Simulation summary

1. orthorhombic ZrPdPt₂ (Cmcm): r²SCAN formation energy with respect to competing phases 5 meV per atom
2. K3Tc4O12 (P4/mmm): r2SCAN+rVV10 formation energy with respect to competing phases 60 meV per atom, cohesion energy 5.12 eV/atom, electronic DOS g(EF) 0.40 per eV per atom
3. monoclinic AgCu₂Sc₃Se₆ (C2/m): r²SCAN formation energy with respect to competing phases 15 meV per atom
4. rhombohedral PbSc₃Te₆ (R-3): r²SCAN formation energy with respect to competing phases 55 meV per atom